Computed values

crystal, theory, remark, electronic reaction energy [eV], reaction free energy with each gas at 1 bar (200 °C) [eV], reaction free energy with each gas at 1 bar (300 °C) [eV], reaction free energy with each gas at 1 bar (400 °C) [eV]
the reaction MoCl4(g) + 2 CH3CH2OH(g) → Mo(s) + 2 CH3CHO(g) + 4 HCl(g), rev-vdW-DF2, "this method missed its lab check, putting depositions too far uphill", 2.23, -0.16, -0.55, -0.95